Ti5Si (space group Cmmm), Mn(Ti) (site 1 of 3), substitution level 1/30 / DFT (LDA) / mean density of states in a window of roughly ±0.4 eV centred on E_F: 1.343 states/eV per atom
Ni2AuSn4 (space group R-3m), Cd substituting for Au, 1 in 4 / DFT (LDA) / mean density of states in a window of roughly ±0.4 eV centred on E_F: 0.398 states/eV per atom
Sr2Rh5Ge4 (space group Fmmm), Sn(Ge), substitution level 1/12 / DFT (r2SCAN) / mean density of states in a window of roughly ±0.4 eV centred on E_F: 0.364 states/eV per atom
CrTi3C3N (space group Cm) / hybrid DFT (HSE06) / mean density of states in a window of roughly ±0.4 eV centred on E_F: 0.098 states/eV per atom / largest single-site spin moment (m_max): 2.328 Bohr magnetons
NbMo5Pt2 (space group P-4m2), neutral V(Pt), supercell of 32 atoms / DFT (PBEsol) / mean density of states in a window of roughly ±0.4 eV centred on E_F: 1.022 states/eV per atom
BaIrPdIn2 (space group Cmme) / SCAN+rVV10 / mean density of states in a window of roughly ±0.4 eV centred on E_F: 0.530 states/eV per atom
Sc5Se4 (space group I4/m), P(Se), substitution level 1/12 / rev-vdW-DF2 / mean density of states in a window of roughly ±0.4 eV centred on E_F: 0.837 states/eV per atom
Mg4IrPtSi2 (space group P-6m2) / DFT (r2SCAN) / mean density of states in a window of roughly ±0.4 eV centred on E_F: 0.167 states/eV per atom
SrMgNiGa (space group R3m), neutral Ga-on-Ni antisite, 32-atom cell / MS0 / mean density of states in a window of roughly ±0.4 eV centred on E_F: 0.604 states/eV per atom
PdPt3Ni4Sn8 (space group I4mm) / DFT (PBEsol) / mean density of states in a window of roughly ±0.4 eV centred on E_F: 0.378 states/eV per atom
MgHfPt2Bi2 (space group I-42d) / DFT (r2SCAN) / mean density of states in a window of roughly ±0.4 eV centred on E_F: 0.097 states/eV per atom
Mg3Pt4Zn (space group I4/mmm), neutral Mg(Zn), supercell of 32 atoms / r2SCAN+SOC / mean density of states in a window of roughly ±0.4 eV centred on E_F: 0.230 states/eV per atom
Pd3S4 (space group Fd-3m), Cl(S), substitution level 1/32 / AM05 / mean density of states in a window of roughly ±0.4 eV centred on E_F: 0.473 states/eV per atom
Ca2ZnGa3Al4 (space group P-4m2), Sn(Ga) (4-fold site), substitution level 1/12 / TM / mean density of states in a window of roughly ±0.4 eV centred on E_F: 0.253 states/eV per atom
Ni5Si (space group C2/m) / r2SCAN-L / mean density of states in a window of roughly ±0.4 eV centred on E_F: 1.114 states/eV per atom / DOS spin polarization near E_F: -26.53 % / largest single-site spin moment (m_max): 0.301 Bohr magnetons
Ag6InAl (space group P4/mmm), Cd(Ag) (next to 8 Ag, 2 Al and 2 In), substitution level 1/24 / r2SCAN+SOC / mean density of states in a window of roughly ±0.4 eV centred on E_F: 0.278 states/eV per atom